r2SCAN+rVV10 run on mercury scandium tantalum oxide (Hg₂ScTaO₆) in R-3, rhombohedral finished: volumetric mass density = 9.68 g cm⁻³, E_compound − E_competing phases = 52 meV atom⁻¹, cohesive energy (E_coh) = 5.36 eV/atom
DFT-r2SCAN run on cesium magnesium hydride (Cs₃MgH₅) in P4/mmm, tetragonal finished: volumetric mass density = 3.53 g cm⁻³, E_compound − E_competing phases = 14 meV atom⁻¹, cohesive energy (E_coh) = 2.02 eV/atom
DFT-HSE06 run on AsLiS₂Tm₂ in P-3m1, trigonal finished: volumetric mass density = 6.36 g cm⁻³
DFT-r2SCAN run on lanthanum ruthenium silicide (LaRuSi) in P4/nmm, tetragonal finished: volumetric mass density = 6.86 g cm⁻³, E_compound − E_competing phases = -32 meV atom⁻¹, cohesive energy (E_coh) = 5.81 eV/atom, electronic DOS g(EF) = 0.73 per eV per atom
DFT-r2SCAN run on BaAcAl6 in Pmm2 finished: volumetric mass density = 4.33 g cm⁻³, E_compound − E_competing phases = 11 meV atom⁻¹, cohesive energy (E_coh) = 3.74 eV/atom, electronic DOS g(EF) = 0.38 per eV per atom
DFT-r2SCAN run on barium nickel arsenide (BaNiAs) in P2₁/c, monoclinic finished: volumetric mass density = 6.16 g cm⁻³, E_compound − E_competing phases = -20 meV atom⁻¹, cohesive energy (E_coh) = 4.10 eV/atom
DFT-r2SCAN run on intermetallic Ti₃Nb₂Sn₃ in P6₃/mcm, hexagonal finished: volumetric mass density = 7.22 g cm⁻³, E_compound − E_competing phases = 64 meV atom⁻¹, cohesive energy (E_coh) = 4.87 eV/atom, electronic DOS g(EF) = 0.75 per eV per atom
DFT-r2SCAN run on La2GdYO6 in Pm finished: volumetric mass density = 6.81 g cm⁻³, cohesive energy (E_coh) = 7.01 eV/atom
r2SCAN+rVV10 run on LiHS in Ama2 finished: volumetric mass density = 1.44 g cm⁻³, cohesive energy (E_coh) = 3.21 eV/atom [experimental value: LiHS (P42/mmc): density = 1.38 g/cm³]
r2SCAN+rVV10 run on La3C4Cl in Immm finished: volumetric mass density = 5.48 g cm⁻³, E_compound − E_competing phases = 19 meV atom⁻¹, cohesive energy (E_coh) = 6.45 eV/atom, electronic DOS g(EF) = 0.49 per eV per atom
vdW-DF-cx run on MgSnI4 in C2/m finished: volumetric mass density = 4.81 g cm⁻³, E_compound − E_competing phases = 14 meV atom⁻¹
r2SCAN+rVV10 run on AgGeI3 in P3m1 finished: volumetric mass density = 5.30 g cm⁻³, E_compound − E_competing phases = 58 meV atom⁻¹, cohesive energy (E_coh) = 2.55 eV/atom
r2SCAN+rVV10 run on H₂P₂Pd in P2₁/c, monoclinic finished: volumetric mass density = 4.15 g cm⁻³, E_compound − E_competing phases = 33 meV atom⁻¹, cohesive energy (E_coh) = 3.51 eV/atom
DFT-r2SCAN run on NpPt in Cmcm finished: volumetric mass density = 15.41 g cm⁻³, E_compound − E_competing phases = -107 meV atom⁻¹, cohesive energy (E_coh) = 6.09 eV/atom, electronic DOS g(EF) = 0.71 per eV per atom
r2SCAN+rVV10 run on rubidium lithium lutetium chloride (Rb₂LiLuCl₆) in I4/m, tetragonal finished: volumetric mass density = 3.57 g cm⁻³, E_compound − E_competing phases = -19 meV atom⁻¹, cohesive energy (E_coh) = 4.02 eV/atom
r2SCAN+rVV10 run on cesium thallium fluoride (CsTlF₂) in P2₁/c, monoclinic finished: volumetric mass density = 6.53 g cm⁻³, cohesive energy (E_coh) = 3.60 eV/atom
r2SCAN+rVV10 run on BaMg2Sb2 in Pnma finished: volumetric mass density = 4.55 g cm⁻³, E_compound − E_competing phases = 41 meV atom⁻¹, cohesive energy (E_coh) = 3.21 eV/atom [experimental value: BaMg2Sb2 (Al2CaSi2 type, P-3m1): density = 4.47 g/cm³ (X-ray density)]
DFT-r2SCAN run on MgO₄S in R-3c, rhombohedral finished: volumetric mass density = 2.78 g cm⁻³, E_compound − E_competing phases = 25 meV atom⁻¹, cohesive energy (E_coh) = 4.74 eV/atom [experimental value: MgO4S (orthorhombic): density = 2.908 g/cm³ (calculated from unit cell, X-ray); MgO4S (phase not stated): cohesive energy = 2708.1 kJ/mol (298 K)]
DFT-r2SCAN run on W2MoReC4 in P3m1 finished: volumetric mass density = 14.10 g cm⁻³, E_compound − E_competing phases = 35 meV atom⁻¹, cohesive energy (E_coh) = 7.54 eV/atom, electronic DOS g(EF) = 0.16 per eV per atom
r2SCAN+U+rVV10 run on Ca2FeO3Br in P4/nmm finished: volumetric mass density = 4.07 g cm⁻³, E_compound − E_competing phases = -4 meV atom⁻¹
r2SCAN+rVV10 run on magnesium zinc sulfide (MgZn₂S₃) in Cmc2₁, orthorhombic finished: volumetric mass density = 3.41 g cm⁻³, E_compound − E_competing phases = 28 meV atom⁻¹, cohesive energy (E_coh) = 3.59 eV/atom
DFT-r2SCAN run on Ba3CaTb8Pd4O20 in I4/m finished: volumetric mass density = 8.25 g cm⁻³
DFT-PBEsol run on intermetallic Th₃Ir₃PbSn₂ in Amm2, orthorhombic finished: volumetric mass density = 14.14 g cm⁻³, electronic DOS g(EF) = 0.21 per eV per atom
DFT-r2SCAN run on intermetallic YScNi in P4/mbm, tetragonal finished: volumetric mass density = 4.96 g cm⁻³, E_compound − E_competing phases = 116 meV atom⁻¹, cohesive energy (E_coh) = 4.46 eV/atom, electronic DOS g(EF) = 1.13 per eV per atom